Calculated properties

r²SCAN predicts that CuBa₂O₃ in Immm, #71 has a ⟨μ_spin(Cu)⟩ including induced moments of 0.49 μB.
r2SCAN+U predicts that NiNb2O6 in C2/m (remark: Some of its fitted couplings may be false, so none of these values can be relied on) has a ⟨μ_spin(Ni)⟩ including induced moments of 2 μB.